r2SCAN meta-GGA gives Al on Hf's site in HfAl (Cmcm) a relaxation volume V_rel calculated with a supercell of 192 lattice sites of -4.8 Å^3, a separation between the defect atom and its nearest Al neighbour of 2.65 Å and an off-center displacement of the Al defect atom of 0.32 Å. DD-r2SCAN gives carbon replacing silicon (C_Si) in α-quartz silicon dioxide (P3221, trigonal) (ground-state configuration in each charge state) (remark: not checked against measurements) a relaxation volume ΔV_rel of the 0 charge state of -31.6 Å^3, a strain derivative of the formation energy in charge state 0 under tensile biaxial strain in the (001) plane of 123 meV/%, a rate of change of the formation energy with uniaxial-stress tensile strain along [100], q = 0, lowest value over orientations of 17 meV/% and a rate of change of the formation energy with uniaxial-stress tensile strain along [100], q = 0, highest value over orientations of 71 meV/%. DFT (PBEsol) predicts that iron replacing cobalt (Fe_Co) in B20 cobalt monosilicide (P213, cubic) (remark: not checked against measurements) has a trace of the relaxation volume tensor of 0.4 Å^3, a local magnetic moment on the solute atom of 0.0 μB, a difference in total spin moment between the defective and perfect supercells, M(defect) − M(perfect) of 0.0 μB, a dE_f/dε for biaxial strain in the (001) plane, tension positive of -8 meV/% and a strain coefficient of the formation energy for uniaxial stress along [100], tension positive of -3 meV/%. r2SCAN meta-GGA predicts that manganese replacing titanium (Mn_Ti) in orthorhombic titanium disilicide (Fddd, orthorhombic) (cell axes in order of increasing length a, b, c) (remark: it's magnetic in only some functionals) has a relaxation volume V_rel calculated with a supercell of 192 lattice sites of -5.7 Å^3, a separation between the defect atom and its nearest Si neighbour of 2.50 Å, a Bader charge on the Mn point-defect atom of 0.37 e and a Mn defect site moment along the supercell's total magnetic moment of 2.37 μB. r2SCAN meta-GGA predicts that a single vacancy complexed with hydrogen at an interstitial site (v_C–H_i) in diamond (carbon) (ground-state configuration in each charge state) has a V_rel (q = -1, EF = VBM) of 2.1 Å^3, a V_rel (q = -1, EF = CBM) of 1.3 Å^3, a biaxial strain coefficient of the formation energy ((001) plane, tensile strain positive) in charge state -1, Fermi energy at the valence-band maximum of -106 meV/%, a strain derivative of the defect formation energy for uniaxial stress along [110] (tensile strain positive), charge state -1, EF at the VBM, minimum over defect orientations of -80 meV/% and a max. dE_f/dε over orientations (uniaxial stress ∥ [110], tensile ε > 0, q = -1, EF = E_VBM) of -25 meV/%. r2SCAN meta-GGA predicts that copper at an interstitial site (Cu_i) in wurtzite zinc(II) oxide (P63mc, hexagonal) (in the lowest-energy configuration along its migration path) (remark: a rival form or path lies close; not checked against measurements) has a V_rel (q = +1, EF = VBM) of 16.2 Å^3 and a V_rel (q = +1, EF = CBM) of 17.9 Å^3. r2SCAN meta-GGA gives titanium replacing scandium (Ti_Sc) in cubic scandium trialuminide (Pm-3m, cubic) a relaxation volume V_rel calculated with a supercell of 216 lattice sites of -7.1 Å^3, a separation between the defect atom and its nearest Al neighbour of 2.85 Å and a Bader charge on the Ti point-defect atom of 0.94 e. DFT (PBEsol) gives a substitutional indium impurity (In_Ag) in fcc elemental silver (remark: this method missed its lab check) a trace of the relaxation volume tensor of 4.5 Å^3, a dE_f/dε for biaxial strain in the (111) plane, tension positive of -38 meV/% and a strain coefficient of the formation energy for uniaxial stress along [100], tension positive of -5 meV/%.